MgO in Fm-3m, Ga on Mg's site next to N on O's site, charge +1, spin 1/2, about C2v symmetry, nucleus: Mg with 5 O at 2.04 to 2.13 Å and 1 N at 2.17 Å, 2.17 Å from the atom with the most spin, mean of 4 alike by DD-PBE0 on HSE06 geometries (remark: the isotropic part lacks core polarization) → ²⁵Mg Fermi contact term a_iso -0.70 MHz, axial component b of the ²⁵Mg hyperfine tensor (A∥ = A_iso + 2b) -1.04 MHz